First-principles data

SrCuPb (P6$_3$/mmc) (fixed SrCuGe cell) was studied in DFT-HSE06, where its density of electronic states g(E) within roughly 0.2 eV on either side of the Fermi level equals 0.339 states/eV per atom.
Experimentally, unstrained MnCo2Ge (Fm-3m) has an ordered moment of 3.61 μB (for Mn, spin moment, neutron scattering). Within TM, Heusler MnCo$_2$Ge (ε$_{biax}$ = -2% in the (111) plane) is found to have a density of electronic states g(E) within roughly 0.2 eV on either side of the Fermi level of 0.313 states/eV per atom, a Fermi-surface average of v$_F$ of 5.101 10⁵ m/s, an electron spin polarization in an energy window around E$_F$ of 99.28 % and a largest atomic spin magnetic moment of 2.987 μB.
CdPtAu$_6$ (I4/mmm) was studied in r2SCAN+rVV10, where its density of electronic states g(E) within roughly 0.2 eV on either side of the Fermi level equals 0.299 states/eV per atom.
Within DFT-PBEsol, Ir$_7$Pt (Fmm2) (+3% [001] uniaxial strain, lateral dimensions fixed) is found to have a density of electronic states g(E) within roughly 0.2 eV on either side of the Fermi level of 1.344 states/eV per atom, an E$_{strained}$ − E$_{unstrained}$ of 22.91 meV per atom and a σ$_{uniaxial}$ (tensile > 0) of 16.24 GPa.